DFT results

When AlCaInSe<sub>4</sub> (space group I-4, No. 82) ((100) plane strained biaxially by +1%) is calculated with SevenNet-l3i5+D3(BJ) (machine-learned potential), the energy relative to the unstrained cell is 0.744 meV/atom and the mean in-plane stress, positive in tension is 0.416 GPa. We ran AM05 on CsH<sub>2</sub>Rb (space group P4/mmm, No. 123) ((110) plane strained biaxially by +1.2%) and found that its energy relative to the unstrained cell is 0.592 meV/atom and its mean in-plane stress, positive in tension is 0.304 GPa.